The reaction MoCl5 → MoCl4* + Cl* at a full inhibitor layer of aniline (bound by aniline + OH* → C6H6N* + H2O; 2.7 per nm²) on non-crystalline TiO2 with 4.1 surface OH groups per square nanometer (surface cell area 1.46 nm²) was studied in HSE06-D3(BJ)//r2SCAN+rVV10 (remark: not checked against measurements; its electronic state is in doubt; one patch of a glass that a learned potential made), where its apparent activation energy relative to the separated reactants equals -1.13 eV, its reaction barrier from the adsorbed state equals 0.56 eV and its increase in TS energy caused by the inhibitor, relative to the uninhibited surface, each at its best site equals 0.44 eV.